DFT results

formula & space group & case & method & remark & result & experiment \\
\hline
B19′ TiNi & - & +2% [100] uniaxial strain & PBEsol & - & density of states within about 0.2 eV of the Fermi energy 0.723 states/eV per atom; mean magnitude of the group velocity on the Fermi surface 2.416 10⁵ m/s & - \\
SrGa2P2 & R-3m & - & PBEsol & - & average volume per atom 21.9 Å³/atom & - \\
Bi2Ag2Ba2Se5S & No. 6 & - & MACE-MPA-0+D3(BJ) (machine-learned potential) & - & heat of formation -0.93 eV per atom & - \\
AuYSr2O6 & No. 225 & - & PBEsol & doubtful: two programs disagree under PBEsol & static relative permittivity 65.1 & - \\
AuAgTi6 & No. 200 & - & EAM (force field) & - & average volume per atom 18.4 Å³/atom & - \\
Cd4S2SeTe & No. 99 & - & LAK & - & average volume per atom 25.0 Å³/atom & - \\
VRu2Si & Fm-3m & at 2.5 GPa & r2SCAN & not the ground state & average volume per atom 12.7 Å³/atom & - \\
alpha-SnS & No. 62 & (001) in-plane biaxial strain of +1.5% & HSE06 & - & computed energy band gap 1.47 eV & unstrained SnS (Pnma): band gap 1.1 eV \\
SrIn2O4 & Pnma & -3% biaxial strain in the (010) plane, other dimensions held & PBEsol & - & lowest optical phonon frequency at Γ (imaginary shown as negative) 76.30 cm⁻¹; average high-frequency dielectric constant 4.589; long-wavelength index of refraction (isotropic average) 2.142 & - \\
HgZn3SSe2Te & No. 25 & - & PET-OMAD-S (machine-learned potential) & - & bulk modulus B 58 GPa & - \\
CsBC & P63/mmc & - & r2SCAN & - & median ħω of optical transitions 2.634 eV & - \\
PtNb & No. 10 & - & LDA & - & average volume per atom 15.6 Å³/atom & - \\
InGeTe2 & No. 166 & +0.5% [1-100] uniaxial strain & LDA & - & density of states within about 0.2 eV of the Fermi energy 0.407 states/eV per atom; mean magnitude of the group velocity on the Fermi surface 7.690 10⁵ m/s; E_strain 0.116 meV atom⁻¹; uniaxial stress (tension positive) 0.258 GPa & - \\
In2TiY2 & No. 71 & lattice fixed to that of Y2ScIn2 & LDA & - & density of states within about 0.2 eV of the Fermi energy 1.276 states/eV per atom; spin polarization near the Fermi level 14.73 %; maximum local spin moment 1.015 μ_B & - \\
Al2AuZr & No. 123 & - & OFR2 & - & density of states within about 0.2 eV of the Fermi energy 0.394 states/eV per atom; mean magnitude of the group velocity on the Fermi surface 6.167 10⁵ m/s & - \\
LaAu2ZnGa2 & P-3m1 & - & r2SCAN & - & density of states within about 0.2 eV of the Fermi energy 0.438 states/eV per atom; Drude plasma energy ħω_p averaged over directions 5.052 eV; basal-plane Drude plasma energy ħω_p 5.508 eV; Drude plasma frequency for light polarized along c 3.989 eV; direction-averaged resistivity scaling figure of merit (ρ0λ) 13.16 10⁻¹⁶ Ω m²; basal-plane ρλ 11.73 10⁻¹⁶ Ω m² & - \\
Cu2BaBP & No. 107 & - & HSE06 & - & lowest optical phonon frequency at Γ (imaginary shown as negative) 91.91 cm⁻¹ & - \\
Zn2AuTi & No. 123 & - & HSE06 & - & average volume per atom 15.8 Å³/atom & - \\
IrNiRu & No. 107 & - & r2SCAN & - & crystal density 15.17 g cm⁻³; mean nearest-neighbour distance 2.589 angstrom; a-axis length 2.675 angstrom; length of lattice vector c 10.76 angstrom; mean bond length between the Ir site and its 12 nearest neighbours 2.640 angstrom & - \\
Al2AuPt2Zr3Mg & No. 38 & - & PBEsol & without LO-TO splitting & highest phonon wavenumber at q = 0 (without LO–TO splitting) 324 cm⁻¹ & - \\
TiSe & No. 194 & -1% [0001] uniaxial strain & PBEsol & - & density of states within about 0.2 eV of the Fermi energy 0.588 states/eV per atom; mean magnitude of the group velocity on the Fermi surface 2.464 10⁵ m/s; E_strain 1.225 meV atom⁻¹; uniaxial stress (tension positive) -2.012 GPa & - \\
Cu2LiAsS4 & No. 121 & - & HSE06 & - & lowest optical phonon frequency at Γ (imaginary shown as negative) 79.86 cm⁻¹ & - \\
NaHI2 & No. 140 & - & PBEsol & - & average high-frequency dielectric constant 4.233; long-wavelength index of refraction (isotropic average) 2.058; Δn (ne − no) -0.348 & - \\
AlLiNa2I4 & No. 139 & - & PET-OMat-S (machine-learned potential) & - & heat of formation -1.01 eV per atom & - \\
CoPt3Si8 & Pm-3m & - & MACE-MPA-0 (machine-learned potential) & - & lowest optical phonon frequency at Γ (imaginary shown as negative) 63.13 cm⁻¹ & - \\
Zn5MgTe6 & No. 156 & - & PBEsol & - & mh* (harmonic average over directions) 0.248 mₑ; Voigt–Reuss–Hill shear modulus 20.28 GPa; polycrystalline Young's modulus (Hill) 53.19 GPa; elastic stiffness coefficient c11 76.45 GPa; elastic stiffness coefficient c12 34.95 GPa & - \\
Ga2NP & R3m & +1% uniaxial strain along [1-100] & PET-MAD-S 1.6 (machine-learned potential) & - & E_strain 0.803 meV atom⁻¹; uniaxial stress (tension positive) 1.614 GPa & - \\
AgCu2Lu3O6 & No. 12 & - & PBEsol & - & Voigt–Reuss–Hill shear modulus 36.30 GPa; polycrystalline Young's modulus (Hill) 99.63 GPa; highest phonon frequency at q = 0 for the cell used in the calculation 660.2 cm⁻¹; LuCuO2–LuAgO2 mixing energy (R-3m endmembers as reference) 13.28 meV atom⁻¹; Voigt-Reuss-Hill Poisson ratio ν_VRH 0.372; longitudinal sound speed in the polycrystalline material 4.702 km/s & - \\
AgRhIrCa2 & No. 8 & - & HSE06 & - & average volume per atom 21.4 Å³/atom & - \\
AlCuNiHf & No. 216 & - & HSE06 & - & lowest optical phonon frequency at Γ (imaginary shown as negative) 126.8 cm⁻¹ & - \\
LiIBr2 & No. 194 & +1% [1-100] uniaxial strain & r2SCAN & without LO-TO splitting & highest phonon wavenumber at q = 0 (without LO–TO splitting) 255 cm⁻¹ & - \\
InCuMgTe3 & No. 8 & - & LDA & - & heat of formation -0.41 eV per atom & - \\